Calculated properties

formula & symmetry & system & theory & remark & result \\
\hline
neutral Ca atom interacting with a neutral Br atom in vacuum & - & lowest-energy state found, with respect to the isolated atoms & scalar-relativistic ωB97M-V & not checked against measurements & interaction energy at a separation of 0.6 Å 721.0 eV; interaction energy at a separation of 0.7 Å 447.5 eV; interaction energy at a separation of 0.8 Å 292.4 eV; interaction energy at a separation of 0.9 Å 194.2 eV; interaction energy at a separation of 1 Å 129.0 eV; interaction energy at a separation of 1.1 Å 86.49 eV \\
solid LaF$_3$ & P-3c1 & etch reaction LaF3(s) + 2 HCOOH(g) → LaF(HCOO)2(g) + 2 HF(g) & rev-vdW-DF2//r2SCAN+rVV10 & only r2SCAN+rVV10 has a lab check's verdict & overall energy of reaction per atom etched 3.78 eV \\
neutral Cu atom interacting with a neutral Pt atom in vacuum & - & collision: head-on, energy: CM frame, electronic state: lowest found & scalar-relativistic r2SCAN & not checked against measurements; lacks spin-orbit coupling, which matters here & r$_{min}$ at 1 eV 1.760 Å; r$_{min}$ at 3 eV 1.688 Å; r$_{min}$ at 10 eV 1.540 Å; r$_{min}$ at 30 eV 1.346 Å; r$_{min}$ at 100 eV 1.100 Å \\
amorphous Ta2O5 with 4.7 OH per nm² & - & reaction C4H12NSi* + H2 → C4H13NSi + H* at a full inhibitor layer of bis(dimethylamino)dimethylsilane (bound by SiMe2(NMe2)2 + H* → SiC4H12N* + C2H7N; 3.1 per nm²), 1.27 nm² cell, gas at 10 Pa & transition-state theory on r2SCAN+rVV10 & this method missed its lab check on layers' densities and losses; from a constrained structure, not a true saddle; one patch of a glass that a learned potential made; the slab has a lower form; with estimated vibrations & base-10 logarithm of the Arrhenius A factor for reaction from the adsorbed precursor state in s⁻¹ at 250 °C 10.3; lg(k/s⁻¹) for the reaction starting from the adsorbed state, 250 °C -13.6 \\